First-principles data

Ga6AlAs4Sb3 (space group Cm), neutral Ga-on-As antisite (site 1 of 4), 42-atom cell by LDA → highest spin magnetic moment among all atomic sites 0.000 Bohr magnetons
La$_2$ZnVO$_6$ (11$\bar{2}$0) surface (space group R$\bar{3}$, no. 148), 11.1 Å film by HSE12 (remark: doubtful: the result may have an error that comes from the set-up or the analysis) → highest spin magnetic moment among all atomic sites 0.828 Bohr magnetons